DFT results

Ge1 O12 Sr4 Ti3 (space group Im-3m) | rev-vdW-DF2 | E_f: -3.14 eV/atom